First-principles data

Compound; Symmetry; Case; Method; Result
tetragonal USbSe(100) surface; #129; 10.2 Å thin film; GGA-PBEsol; "average nearest-neighbour interatomic distance 2.868 Å; film thickness (nucleus to nucleus) 8.686 Å; minimum distance between any two atoms 2.753 Å"
CsPtF6; -; (11-20)-cut slab, ca. 8 Å thick, in the ordered crystal's own setting, outermost F sites occupied by Cl; GGA-PBEsol; "average nearest-neighbour interatomic distance 2.140 Å; vertical height h between the lowest and highest atoms 7.909 Å; shortest interatomic distance between a substituted site and the remainder of the film 2.241 Å"
trigonal La2PdAl6(10-10) surface; #164; 10.5 Å thin film; r²SCAN; "average nearest-neighbour interatomic distance 2.706 Å; film thickness (nucleus to nucleus) 8.841 Å; minimum distance between any two atoms 2.525 Å"
rhombohedral CoRhF6(11-20) surface; #148; 12.4 Å thin film; r²SCAN; "average nearest-neighbour interatomic distance 1.900 Å; film thickness (nucleus to nucleus) 12.82 Å; minimum distance between any two atoms 1.723 Å"